formula & space group & functional & remark & energy relative to the NiAs-type phase [meV atom⁻¹] \\
\hline
wurtzite magnesium selenide & P6$_{3}$mc, no. 186 & SOGGA11-X & doubtful: it includes the strain energy of another functional's geometry & -96.95 \\
ScTe (scandium monotelluride) & P4/nmm, no. 129 & hybrid DFT (HSE06) & doubtful: it includes the strain energy of another functional's geometry & 50.83 \\